## Sc5TaN6 (scandium tantalum nitride) (C2/m), F interstitial
r²SCAN results
binding energy of an extra fluorine atom to the host lattice: 0.76 eV
relaxation volume of one F interstitial: 12.6 Å³
change in total cell magnetisation on addition of one fluorine atom: 0.00 μ_B

## intermetallic Pd4Au (I4/m)
r²SCAN results
computed band gap E_g: 0.0 eV

## TlLaHfO4 (thallium lanthanum hafnium oxide) (P4/nmm)
G₀W₀@r2SCAN results
computed G0W0 band gap: 3.48 eV

## Pt5GaSi (platinum gallium silicide) (P4/mmm)
r²SCAN results
density ρ: 16.76 g/cm^3
energy above the convex hull of competing phases: 30 meV/atom
atomisation energy per atom: 5.71 eV atom⁻¹
Fermi-level density of states: 0.45 per eV per atom

## Cs2 S1 Se1 (Imm2)
r2SCAN+rVV10 results
average volume per atom: 44 A^3/atom

## Ge1 O48 Sn8 Ti15 (C2)
r2SCANh results
average volume per atom: 11 A^3/atom

## Al2 Cu2 S1 Te3 (C2)
HSE results
computed band gap E_g: 2.1 eV

## LiH5C3O4 (P2_1/c)
rev-vdW-DF2 results
magnetization M: 0.0 μ_B/atom